| compound | symmetry | system | theory | remark | mean distance to the nearest neighbour [Å] | height between the outermost atoms [Å] | mean spacing of the layers [Å] |
|---|---|---|---|---|---|---|---|
| NiS6F2 | #12 | 2D slab, 2 layers | rVV10 | not the ground state | 2.112 | 8.985 | 5.532 |